Simulation summary

Crystal	Symmetry	Case	Method	Remark	Result
ordered LiBaSb₀.₅As₀.₅	P6̄m2	C-on-As substitution	HSE06 hybrid DFT	further charges may be stable	(2+/0) level relative to the valence band maximum 0.36 eV; (2+/0) level's depth below the conduction band minimum 0.99 eV; (0/1-) level relative to the valence band maximum 0.89 eV; (0/1-) level's depth below the conduction band minimum 0.45 eV
CuAl3As2Se2	P-4m2	Al on Cu's site	HSE06 hybrid DFT	further charges may be stable	(2+/0) level relative to the valence band maximum 1.53 eV; (2+/0) level's depth below the conduction band minimum 0.50 eV